First-principles data

Crystal  Case  Theory  Remark  Computed band gap of the undoped host [eV]
InGaZnO4 (R3m) with As on 11.1% of the Zn sites (1.4×10²¹ cm⁻³)  crystal with Ga and Zn in separate layers, periodic array of neutral dopants, at the undoped r2SCAN lattice, site symmetry 1, no spin-orbit coupling  HSE06 on r2SCAN geometries  not checked against measurements  2.995
F-43m phase of SiGe with S-for-Ge substitution at 6.25% of the Ge positions (doping level 1.5×10²¹ cm⁻³)  ordered alloy, periodic array of neutral dopants, at the undoped r2SCAN lattice, no spin-orbit coupling  r²SCAN  not checked against measurements  0.774
Cl-substituted 2H-MoSe2 (P63/mmc, 6.25% of the Se sublattice, 2.0×10²¹ dopants/cm³)  bulk layered crystal, periodic array of neutral dopants, at the undoped r2SCAN+rVV10 lattice, site symmetry 3m, no spin-orbit coupling  LAK on r2SCAN+rVV10 geometries  not checked against measurements  1.062